Simulation summary

compound; system; theory; remark; result
clean GaN(10-10) slab; "Si atom (in H4Si2; bonded to 2 H and Si, and to N of the surface; one of 2 alike) of reacted Si2H6 (split into H4Si2 (on N) and 2 × H (on Ga)), coverage 1.01 per nm²"; PBEsol ΔSCF on r²SCAN+rVV10 geometries; "not checked against measurements; other products may be lower"; Si 2p3/2 binding energy minus that of Si bonded to 3 H and Si in gaseous Si2H6 -0.59 eV
non-crystalline In-Zn oxide of metal composition In:Zn = 5:1; "O atom (bonded to 4 In; 2.61 Å from the defect) at an O vacancy (charge +2; the missing O was bonded to 4 In; nearest metals In at 2.1 Å, In at 2.4 Å, In at 2.6 Å, In at 3.1 Å and In at 3.1 Å)"; r2SCAN; "such values missed their lab check; a learned potential made the glass"; "¹⁷O NMR quadrupolar coupling parameter C_Q -1.06 MHz; quadrupole asymmetry parameter η 0.54"